Calculations on orthorhombic Sn16O31 [Fmm2, No. 42] with DFT-r2SCAN yield a G-modulus of 86 GPa and a modulus of elasticity in tension of 222 GPa.

Calculations on hexagonal Hf2PbB [P6_3/mmc, No. 194] with DFT-r2SCAN yield a heat of formation of -0.57 eV/atom.

Calculations on orthorhombic CaNiIn2 [Cmcm, No. 63] with DFT-r2SCAN yield a principal plasma energy ratio ħω_p,mid/ħω_p,max of 0.86, a solar absorptance αs (flat surface) of 41 %, a visible light transmittance of a film 10 nm thick of 26 %, a plasmonic quality factor −ε1/ε2 at 633 nm of 0.00, a reflectivity R(λ = 633 nm) of 48 % and a reflectance contrast between polarisations at 633 nm of 17 points.

Calculations on tetragonal Si2BP [I-42d, No. 122] with DFT-HSE06 yield a calculated direct gap Eg^dir of 0.95 eV.

Calculations on orthorhombic magnesium tin nitride [Cmmm, No. 65] with DFT-HSE06 yield a volume per atom of 14.4 Å³ per atom.

With optB86b-vdW, we obtain for AcMgSb2 [Pbcm] a calculated VBM–CBM gap of 0.00 eV.

With DFT-r2SCAN, we obtain for tetragonal strontium digermanide [I4_1/amd, No. 141] (spin-orbit: if heavy) a r2SCAN logarithmically averaged phonon energy ħω_log, with the spin-orbit coupling correction if any of 9.2 meV, a clean-limit London penetration depth (r2SCAN, with any spin-orbit correction) of 79 nm, a clean-limit coherence length (r2SCAN, with any SOC correction) of 53 nm, a relative spread of the superconducting gap over the Fermi surface (r2SCAN, with any SOC correction) of 34 % and a product λ⟨ω²⟩ of EPC constant and mean square phonon frequency in r2SCAN, with any SOC correction of 148 meV².

With r2SCAN+rVV10, we obtain for orthorhombic HgCd2BeTe4 [Pmm2, No. 25] a total magnetic moment per atom of 0.00 Bohr magnetons per atom.

Calculations on trigonal ordered K0.5Na0.5SnSb [P3m1, No. 156] (temperature: 300, bands: hse06, carriers: electrons, doping: 19) with r2SCAN's bands fitted to HSE06's (with spin-orbit coupling) yield an energy gap Eg of the band structure used, at the HSE06+SOC level of 0.33 eV.

Calculations on hexagonal LiScSn3O8 [P6_3mc, No. 186] (temperature: 300) with Boltzmann equation in the hybrid HSE06 yield an average lattice thermal conductivity at 300 K (HSE06) of 12.2 W/m·K, a HSE06-BTE phonon thermal conductivity at 300 K, minimised over all directions of 9.29 W/m·K, a lattice thermal conductivity anisotropy ratio κ_max/κ_min at 300 K (BTE, HSE06) of 1.47, a mean frequency-normalised phonon linewidth at 300 K from HSE06 Boltzmann transport of 1.32 % and a relative coherence contribution to the lattice thermal conductivity at 300 K (BTE, HSE06) of 3.10 %.

Calculations on monoclinic Cu2HgO2 [C2/m, No. 12] with r2SCAN+U yield a heat of formation of -0.50 eV/atom.

Calculations on cubic rubidium tantalate with G₀W₀@r2SCAN, with spin-orbit coupling where it matters, averaged at 300 K, over all directions yield a mean effective mass of conduction electrons from one-shot GW of 0.47 m_e.

Calculations on orthorhombic LiBaAlTe3 [Cmcm, No. 63] with DFT-r2SCAN yield a heat of formation of -1.22 eV/atom.

With DFT-r2SCAN, we obtain for orthorhombic Sc2NiS [Cmcm, No. 63] a bulk modulus B0 of 104 GPa.

With DFT-r2SCAN, we obtain for ScTiAl6 [Fm-3m] (spin-orbit: if heavy) an ωln of 28.1 meV and a product λ⟨ω²⟩ of EPC constant and mean square phonon frequency in r2SCAN, with any SOC correction of 247 meV².

With DFT-r2SCAN, we obtain for BaSrLa2O4 [P4/mmm] a reflectance contrast between polarisations at 633 nm of 7 points and a CIELAB a* − b* of 14.

Calculations on orthorhombic ScAsS3 [Pnma, No. 62] (temperature: 300) with Boltzmann equation in PET-MAD, on a structure that the potential relaxed and DFT didn't yield a directionally averaged lattice contribution to the thermal conductivity at 300 K (MLFF + BTE) of 4.36 W/m·K, a maximum directional lattice thermal conductivity κ_lat at T = 300 K (BTE with MLIP force constants) of 8.77 W/m·K, a Boltzmann-transport lattice thermal conductivity κl along the poorest-conducting direction at 300 K from a machine-learned force field of 1.65 W/m·K, a ratio of maximum to minimum directional lattice thermal conductivity at 300 K from the Boltzmann transport equation with a machine learning interatomic potential of 5.33, an average isotopically pure lattice thermal conductivity at 300 K (BTE, machine-learning potential) of 4.37 W/m·K and a mean ratio of phonon linewidth to phonon frequency at 300 K from the Boltzmann equation with MLIP force constants of 1.86 %.

With r2SCAN+rVV10, we obtain for the (312) face of orthorhombic Y2BiO2 [Cmce, No. 64] (remark: perhaps lowered by a distortion) a surface formation energy of 1.00 J m-2.

With DFT-r2SCAN, we obtain for tetragonal Ag2Zn2ThSiO4(AsO4)2 [I4_1/acd, No. 142] (temperature: 300) a four-phonon scattering rate of heat-carrying phonons normalized to their total rate at 300 K (Boltzmann equation, r2SCAN functional) of 10.1 % and a phonon mean free path at 50% cumulative lattice thermal conductivity at 300 K (BTE, r2SCAN) of 16.9 nm.

With r2SCAN+rVV10, we obtain for cubic Ba2TiNbO6 [Fm-3m, No. 225] a heat of formation of -3.36 eV/atom.

Calculations on the (112) face of tetragonal CoMn4N5 [I4/m, No. 87] with DFT-r2SCAN yield a surface formation energy of 1.67 J m-2.

Calculations on cubic Au3Sn [Pm-3m, No. 221] with r2SCAN+rVV10 yield a total magnetic moment per atom of 0.00 Bohr magnetons per atom.

Calculations on triclinic LiNbWO6 [P1, No. 1] with r2SCANh yield a total magnetic moment per atom of 0.00 Bohr magnetons per atom.

Calculations on the (10-15) surface of SnMoO2S2 [P3m1] with r2SCAN+rVV10 (remark: may be polar) yield a surface formation energy of 1.23 J m-2.